First-principles data

compound; symmetry; case; method; remark; result
Si2CN4; Aea2; As on N's site, on the 8b site with 1 C neighbours at a mean 1.21 Å; DFT-r2SCAN; this charge state isn't settled; "shortest As–C bond length, q = +2 1.90 angstrom; arsenic displacement from the lattice site in the +2 charge state 1.41 angstrom; shortest As–C bond length, q = +1 1.81 angstrom; arsenic displacement from the lattice site in the +1 charge state 1.16 angstrom; shortest As–C bond length, q = 0 1.77 angstrom; arsenic displacement from the lattice site in the 0 charge state 0.98 angstrom"
diamond (C); -; Asᵢ; DD-RSH-CAM; this charge state isn't settled; "shortest As–C bond length, q = +2 1.74 angstrom; shortest As–C bond length, q = +1 1.70 angstrom"